Simulation summary

SevenNet-l3i5 (machine-learned potential) predicts that tetragonal MoAl (space group #129) has a volume of 15.4 A^3/atom.
r2SCAN+rVV10 gives the Zr$_\text{Hf}$[0] defect in triclinic Hf$_2$Zr$_2$C$_3$ (space group #2) (28 atoms per supercell, pure elements as reference) a formation energy E$_f$ of 0.10 eV.